ScY2CuN in P4/mmm
functional: r²SCAN+D3(BJ)-ATM
DOS near EF (about ±0.2 eV): 0.532 states/eV per atom

Al2GaN3 in Imm2
functional: DFT (PBEsol)
mean atomic volume: 11 Å^3/atom